Simulation summary

DFT (r2SCAN) predicts that an O atom (bonded to 2 In, 1 Ga and 1 Zn; 3.88 Å from the defect) at an O vacancy holding one H (charge +1; as H on metal; the missing O was bonded to 4 In; nearest metals In at 2.0 Å, In at 2.3 Å, In at 2.4 Å, In at 2.4 Å and In at 3.4 Å) in a-In–Ga–Zn–O with cation ratio In:Ga:Zn = 3:1:2 (remark: not checked against measurements; a learned potential made the glass; the structure isn't a minimum in HSE06; includes a lasting rearrangement of the glass; without the cell's charged background, about 0.2 eV higher per unit of positive charge; with the core hole its sign may differ) has an initial-state oxygen 1s core-electron binding energy minus its mean value in the film without defects of 0.15 eV and an initial-state O 1s core-level shift (CLS) from the same atom's binding energy in the pristine structure of 0.08 eV.
rev-vdW-DF2 gives SiI4 bound to the Si-terminated (210) face of TiSi (unit cell with b < c < a) (remark: this method missed its lab check; an adsorbate has partly split; some starts fell apart, so it may be short-lived) an adsorption energy (negative values indicate binding) of -2.93 eV and a reaction energy to form it from the gases HI, SiH4 and H2 of -5.59 eV.
r2SCAN-D4//ωB97X-D3(BJ) predicts that gaseous WF3(OH) (name: trifluoro(hydroxo)tungsten) has a triplet energy relative to the singlet (without ZPE) of 0.44 eV.
DFT (LDA) gives rutile TiO2 with 2 Al for Ti and 1 O vacancy in 16 formula units (lowest arrangement found, (110) film strained 50% of the way to the lattice of IrO2, space group Cm, the ideal rutile cell's axes a ≤ b) (remark: the same calculation in PBEsol on the r2SCAN+rVV10 structure missed its lab check; the rutile cell can't hold a distortion that may lower it; for one orientation of the dopants) an optical dielectric constant along the a axis of 6.38, a high-frequency relative permittivity ε_∞ in the b direction of 6.38 and an optical dielectric constant along the c axis of 7.39.
transition-state theory on CCSD(T)//PBE0-D3(BJ) gives the gas-phase reaction SeH(NMe2) → Se + HNMe2 (remark: not checked against measurements; the products need a change of spin) a log10 of the first-order rate coefficient at the high-pressure limit, in s⁻¹, at 200 °C of -2.1, a log10 of the first-order rate coefficient at the high-pressure limit, in s⁻¹, at 300 °C of 0.6 and a log10 of the first-order rate coefficient at the high-pressure limit, in s⁻¹, at 400 °C of 2.4.
ωB97M-V//PBE0-D3(BJ) predicts that the gas-phase reaction Ga(tBu)3 + HF → Ga(tBu)2F + isobutane has a molar enthalpy of reaction, Δ_rH_m, at 298 K of -145.8 kJ mol⁻¹, a reaction free energy at 298 K and 1 bar of -160 kJ mol⁻¹, a reaction free energy at 500 K and 1 bar of -169 kJ mol⁻¹ and a reaction free energy at 700 K and 1 bar of -177 kJ mol⁻¹.
ωB97M-V//r2SCAN+rVV10 gives the reaction [C5H6N]* + Ru(tmm)(CO)3 → [C5H6N]Ru(tmm)(CO)2* + CO (Ru(tmm)(CO)3 = tricarbonyl(trimethylenemethane)ruthenium) at a full inhibitor layer of pyridine (bound by pyridine + H* → C5H6N*; 1.4 per nm²), less one molecule per cell, on OH-terminated amorphous TiO2 (4.1 OH nm⁻²) (in-plane cell area 1.46 nm²) (remark: not checked against measurements; a product has no bond to the surface, and might desorb; one patch of a glass that a learned potential made) a ΔE_r for forming the adsorbed products from the non-interacting reactants of 0.89 eV and a reaction energy from the separated reactants to the separated products of 1.17 eV.
HSE06 on r2SCAN geometries predicts that an O atom (bonded to 1 In, 1 Ga and 1 Zn; 2.86 Å from the defect) at an O vacancy (charge 0; the missing O was bonded to 3 In; nearest metals In at 1.9 Å, In at 2.0 Å, In at 2.1 Å, Zn at 2.9 Å and Ga at 3.4 Å) in amorphous InGaZnO4 quenched at 3 K/ps (remark: such values missed their lab check; a learned potential made the glass) has a C_Q(¹⁷O) of 4.95 MHz.
RPBE//rev-vdW-DF2 gives the surface reaction CHCHCHC_ads → CCHCHC_ads + H_ads on single-crystal Ru(0001) a reaction barrier measured from the adsorbed reactant of 0.33 eV.
HSE06 on r2SCAN+rVV10 geometries gives antimony-doped ZrO2, antipolar orthorhombic phase (Pbca), 12.5% of cation sites doped, 3.12% of oxygen sites vacant as compensation (cell and ions relaxed to zero stress, single Zr28Sb4O62 SQS cell) (remark: not checked against measurements) an offset of the highest occupied level from that of the polar Pca2_1 phase, aligned at the anions of 0.16 eV and an anion-aligned conduction band edge, with the polar Pca21 phase's conduction band edge as zero of -0.07 eV.
r2SCAN+rVV10//rev-vdW-DF2 gives the HI/Mo(110) adsorption system (remark: the same calculation in rev-vdW-DF2 missed its lab check on binding energies; some starts fell apart, so it may be short-lived) a harmonic free energy of adsorption at 10 Pa and 200 °C of 0.09 eV, a harmonic free energy of adsorption at 10 Pa and 300 °C of 0.31 eV and a harmonic free energy of adsorption at 10 Pa and 400 °C of 0.53 eV.
PBE0-D3(BJ)/SMD//B3LYP-D4 gives the aqueous reaction of H2O2 with GeHF2-GeH3 (a model cluster for germanium) that oxidizes the Ge–Ge bond (stepwise oxidation mechanism, 3 additional explicit waters, etchant concentration 1 mol/L) (remark: this method missed its lab check) a Gibbs energy change ΔG for forming the prereaction complex from the separated reactants at 25 °C of 25.3 kJ mol⁻¹, a Gibbs free energy of the first transition state (Ge-O bond formation and 2 H transfers) relative to the separated reactants at 25 °C of 56.2 kJ mol⁻¹, a G(adduct intermediate) − G(separated reactants) at 25 °C of 44.5 kJ mol⁻¹, a relative Gibbs energy of TS2 at 25 °C (forming Ge-O, breaking Ge-Ge and O-O, transferring H, separated reactants = 0) of 104.5 kJ mol⁻¹ and a ΔG of the product complex vs. separated reactants (25 °C) of -338.7 kJ mol⁻¹.
r2SCAN+rVV10 on rescaled rev-vdW-DF2 geometries gives a single Hf_Si defect 4.6 Å beneath the Si-terminated NiSi2(111) surface (remark: the same calculation in rev-vdW-DF2 missed its lab check on pure metals) a ΔE_sub (Hf from Hf(s), Si to Si(s)) of 0.27 eV.
DFT (r2SCAN) gives missing O atom near the interface of amorphous Al2O3 with amorphous InGaZn4O7 (0.2 Å into the amorphous InGaZn4O7 from interface 2, total charge 0, reaction: the O vacancy + H2 → 2 H on its cations) (remark: one path at one site in one model; only H's modes are counted; not checked against measurements) a zero-point vibrational energy (ZPVE) correction to the forward barrier height, with H of -0.085 eV, a zero-point energy of the transition state minus that of the reactant state, with deuterium of -0.060 eV, a zero-point energy correction to the reverse barrier for hydrogen of -0.054 eV, a zero-point energy correction to the reverse barrier for deuterium of -0.038 eV, a reaction ZPE change, products minus reactants, with ¹H of -0.031 eV and a ZPE(final state) − ZPE(initial state), D isotope of -0.022 eV.
rev-vdW-DF2 gives SiClI3 adsorbed on the Si-terminated (112) surface of tetragonal WSi2 (remark: this method missed its lab check on binding energies; an adsorbate has partly split) a harmonic free energy of adsorption at 10 Pa and 200 °C of 0.09 eV, a harmonic free energy of adsorption at 10 Pa and 300 °C of 0.35 eV and a harmonic free energy of adsorption at 10 Pa and 400 °C of 0.60 eV.
ωB97M-V//ωB97X-D3(BJ) predicts that dissociative electron attachment to gas-phase GeI3 yielding GeI2⁻ + I (remark: not checked against measurements) has a thermochemical onset at 0 K of -0.95 eV.
PBEsol (partly with r2SCAN force constants) + T-matrix and Boltzmann transport predicts that a Be substitutional on In in c-indium oxide (In site with C2 symmetry, -1 charge state, Be off-center, free-carrier scattering neglected, defect concentration 1×10²⁰ cm⁻³) (remark: the same calculation in r2SCAN missed its lab check on dopants that give free carriers; the defect's scattering is probably a little low) has a lattice thermal conductivity κ_L at 200 K of 16.6 W/m·K, a lattice thermal conductivity κ_L at 400 K of 8.08 W/m·K and a lattice thermal conductivity κ_L at 600 K of 5.59 W/m·K.
transition-state theory on r2SCAN+rVV10 (no better than guessing on published processes) gives the initial uptake of tricarbonyl(trimethylenemethane)ruthenium after the inhibitor benzotriazole (100 Pa; a full layer wherever it stays) on clean Ru(0001) vs. amorphous SiO2 with 4.1 OH/nm² (under 10 Pa of precursor) (remark: this method missed its lab check on sticking probabilities; first steps on ideal surfaces, not a film's selectivity; one patch of a glass that a learned potential made; the reference surface relaxed to a lower form; the slab has a lower form; this approach missed its lab check on selectivity; uptake on Ru(0001) is rough; uptake on SiO2 is rough) a lg of the substrate-to-substrate uptake rate ratio, Ru(0001) divided by SiO2, T = 150 °C of 7.6, a lg of the substrate-to-substrate uptake rate ratio, Ru(0001) divided by SiO2, T = 250 °C of 9.4 and a lg of the substrate-to-substrate uptake rate ratio, Ru(0001) divided by SiO2, T = 350 °C of 8.7.
r2SCAN+rVV10//rev-vdW-DF2 predicts that SiH2I2/MoSi2(110) (tetragonal phase, Mo/Si-terminated) (remark: the same calculation in rev-vdW-DF2 missed its lab check on binding energies) has a harmonic free energy of adsorption at 10 Pa and 200 °C of -1.48 eV, a harmonic free energy of adsorption at 10 Pa and 300 °C of -1.21 eV and a harmonic free energy of adsorption at 10 Pa and 400 °C of -0.96 eV.
HSE06 ΔSCF on r2SCAN+rVV10 geometries predicts that a C atom (in a molecule with no bond to the surface; bonded to 2 H, C and S) of intact adsorbed HexSH on α-cristobalite SiO2(101) with 4.9 single silanols per nm² (coverage 0.61 per nm²) (remark: its lab check passed, but had no case like this) has a C 1s core-level binding energy (CLBE, from the surface's pre-adsorption vacuum level, aligned to one measured peak) of 290.84 eV.
r2SCAN+rVV10 gives one H2O molecule in organosilicate glass (SiCOH) with one methyl group to three Si (modelled as Si30C10O55H30) (at one cell's bottleneck, in a ring of 10 Si and 10 O atoms, centred 2.58 Å from the nearest atom of the undisturbed glass, closest contact H to O 1.86 Å, at the transition state) (remark: the glass is a bond-switching model) a total Bader charge of the molecule of -0.03 e, a maximum bond length in the molecule of 0.965 Å, a maximum host-atom displacement of 0.37 Å and a glass deformation energy E_def of 0.12 eV.
PBEsol + defect scattering theory predicts that a F interstitial defect in tantalum (Im-3m) has a specific residual resistivity (dilute limit) of 4.96 μΩ cm per at.%.
r2SCAN on r2SCAN+rVV10 geometries gives a C atom (in C10H14IrO4; bonded to O and 2 C; one of 4 alike) of the adsorbed product of the step Si-H* + Ir(acac)3 → Si-Ir(acac)2* + Hacac on Si(100)-(2×1) with the dangling bond of every dimer atom saturated by one H (surface concentration Γ = 0.85 nm⁻²) (remark: the product may have lower forms; less sure, as electrons probably drifted into a level that the hole pulls down) a QTAIM charge of C in the presence of the core hole, including the hole's charge of -0.41 e and a number of electrons gained by the adsorbate on core-hole formation from Bader analysis, which overestimates the charge transfer of 0.30.
DFT (r2SCAN) predicts that vacancy-assisted Au migration in tantalum disilicide (P6_222) (Ta-substitutional, in a pair with V_Ta, rich limits at Δμ_i = 0 or zero vacancy formation energy, whichever is reached first, without other compounds) (remark: this method missed its lab check; an upper bound; diffusion in real samples may be far faster) has an activation energy of diffusion with equilibrium vacancies, Ta-rich of 8.58 eV and an activation energy of diffusion with equilibrium vacancies, Si-rich of 7.20 eV.